DFT (r2SCAN) gives a (103)-oriented HoOs₂Si₂ surface (I4/mmm) (Os-terminated, with Si beneath) a surface energy of 2.01 J m-2.
r²SCAN+rVV10 gives a (110)-oriented C₂₈H₂₆Mn₂N₄O₁₀ surface (P1̄) (H-terminated, with MnCH beneath) a surface energy of 0.31 J m-2.
r²SCAN+rVV10 predicts that a (0001)-oriented MoTe₂ surface (P6̄m2) (Te-terminated, with Mo, Te, Te, Mo, Te and Te beneath) has a surface energy of 0.12 J m-2.
DFT (r2SCAN) gives the (010) surface of Fe2Pt3 (Fdd2) (ending in Pt over Fe) a surface energy of 1.93 J m-2.
r²SCAN+U gives the (10-14) surface of alpha-NaFeO2 (R-3m) (ending in O over NaFe) a surface energy of 0.73 J m-2.
DFT (r2SCAN) gives the (001) surface plane of stoiberite (Cu₅V₂O₁₀) (Cu-terminated, with 2 O, CuO and CuVO beneath) a surface energy of 0.39 J m-2.
DFT (r2SCAN) predicts that a (100)-oriented Bi₂WO₆ surface (Aea2) (terminated by half a layer of O, with O beneath) has a surface energy of 0.78 J m-2.
DFT (r2SCAN) predicts that a (100)-oriented Sc₅Ge₄ surface (Pnma) (Ge-terminated, with 2 Sc and 2 Sc beneath) has a surface energy of 1.37 J m-2.